Simulation summary

hybrid DFT (HSE06) run on w-aluminium nitride, Ga dopant on an Al site next to H at an interstitial site, charge 0, spin 1/2, about Cs symmetry, nucleus: N with 4 Al at 1.88 to 1.90 Å, 2.32 Å from the atom with the most spin (remark: this charge is never the stable one) finished: ¹⁴N HFC principal value Aii (lowest in magnitude) = 5.48 MHz, ¹⁴N principal hyperfine coupling constant (middle by magnitude) = 5.55 MHz, largest-magnitude principal value of the ¹⁴N hyperfine tensor = 14.9 MHz, core-polarization contribution to the ¹⁴N isotropic hyperfine coupling constant = -2.80 MHz
hybrid DFT (HSE06) run on BN (F-43m), C on B's site next to C on N's site, charge +1, spin 1/2, about Cs symmetry, nucleus: N with 4 B at 1.54 to 1.59 Å, 2.59 Å from the atom with the most spin, mean of 2 alike finished: ¹⁴N HFC principal value Aii (lowest in magnitude) = 0.52 MHz, ¹⁴N principal hyperfine coupling constant (middle by magnitude) = 0.58 MHz, largest-magnitude principal value of the ¹⁴N hyperfine tensor = 10.7 MHz, core-polarization contribution to the ¹⁴N isotropic hyperfine coupling constant = -3.19 MHz
hybrid DFT (HSE06) run on wurtzite gallium mononitride, Mn dopant on a Ga site next to H at an interstitial site, charge 0, spin 5/2, about C3v symmetry, nucleus: N with 4 Ga at 1.99 to 2.00 Å and 1 Mn at 2.46 Å, 2.46 Å from the atom with the most spin finished: ¹⁴N HFC principal value Aii (lowest in magnitude) = 4.59 MHz, ¹⁴N principal hyperfine coupling constant (middle by magnitude) = 4.59 MHz, largest-magnitude principal value of the ¹⁴N hyperfine tensor = 6.03 MHz, core-polarization contribution to the ¹⁴N isotropic hyperfine coupling constant = -0.50 MHz